When CoFe$_9$Pd$_2$ [P4/mmm] (+1.5% biaxial strain in (001), no Poisson relaxation) is calculated with DFT (LDA), the density of states N(E) averaged over approximately E$_F$ ± 0.4 eV is 1.008 states/eV per atom, the DOS spin polarization near E$_F$ is -36.55 % and the highest spin magnetic moment among all atomic sites is 2.758 μ_B.
When Ag$_3$BrH$_5$Li$_3$ [P3m1] is calculated with DFT-PBEsol, the density of states N(E) averaged over approximately E$_F$ ± 0.4 eV is 0.076 states/eV per atom.
We ran DFT-PBE on Ga$_2$HfMo$_2$Sc [Amm2] (uniaxial strain ε = -1.5% along [010]) (remark: doubtful: the average over energy may be far from the value at the Fermi level itself, and can even change the other way) and found that its density of states N(E) averaged over approximately E$_F$ ± 0.4 eV is 0.707 states/eV per atom.
We ran DFT (LDA) on CoNiSi$_4$ [C2/m] ((001) in-plane biaxial strain of +3%) (remark: doubtful: the average over energy may be far from the value at the Fermi level itself, and can even change the other way) and found that its density of states N(E) averaged over approximately E$_F$ ± 0.4 eV is 0.204 states/eV per atom.
When NbReS$_2$Te$_2$ [Pmn2$_1$] (+2.4% biaxial strain in (001), no Poisson relaxation) is calculated with rev-vdW-DF2, the density of states N(E) averaged over approximately E$_F$ ± 0.4 eV is 0.453 states/eV per atom, the E$_{strained}$ − E$_{unstrained}$ is 14.56 meV per atom and the average of the two in-plane principal stresses (tension taken as positive) is 4.157 GPa.
When Al$_5$V$_2$ [P4/mbm] is calculated with DFT (LDA), the density of states N(E) averaged over approximately E$_F$ ± 0.4 eV is 0.605 states/eV per atom.
We ran GFN1-xTB (tight binding) on Mo$_2$Se$_8$TaW [P3m1] and found that its density of states N(E) averaged over approximately E$_F$ ± 0.4 eV is 0.286 states/eV per atom.
When Mo$_3$S$_8$Ta [Imm2] (uniaxial strain ε = +1% along [010]) is calculated with GFN1-xTB (tight binding), the density of states N(E) averaged over approximately E$_F$ ± 0.4 eV is 0.320 states/eV per atom.
When Co$_8$IrTa$_2$Ti [Cm] ((001) in-plane biaxial strain of -1%) is calculated with DFT-PBE, the density of states N(E) averaged over approximately E$_F$ ± 0.4 eV is 1.106 states/eV per atom, the E$_{strained}$ − E$_{unstrained}$ is 4.388 meV per atom and the average of the two in-plane principal stresses (tension taken as positive) is -5.687 GPa.
When InSnSr [Pnma] is calculated with WC, the density of states N(E) averaged over approximately E$_F$ ± 0.4 eV is 0.386 states/eV per atom.
We ran DFT-PBEsol on GeInSb$_3$Te$_7$ [P3m1] and found that its density of states N(E) averaged over approximately E$_F$ ± 0.4 eV is 0.205 states/eV per atom.
We ran DFT (r2SCAN) on Ag$_2$LiSn [P4/mmm] and found that its density of states N(E) averaged over approximately E$_F$ ± 0.4 eV is 0.303 states/eV per atom and its ΔE vs. Fm$\bar{3}$m order is 45.33 meV per atom.